K3In(AsO4)2 (space group C2/m) by DFT (r2SCAN) => electrons per atom (filled shells, As 4s) 0.5, band centre from the valence band top (filled shells, As 4s) -7.93 eV, electrons per atom (filled shells, As 4p) 1.2, band centre from the valence band top (filled shells, As 4p) -4.20 eV, electrons per atom (filled shells, O 2p) 5.0, band centre from the valence band top (filled shells, O 2p) -1.92 eV
Ca2ZnGa7 (space group P-4m2) by DFT (r2SCAN) => resistivity times mean free path along worst axis 55.7 ×10⁻¹⁶ Ω m²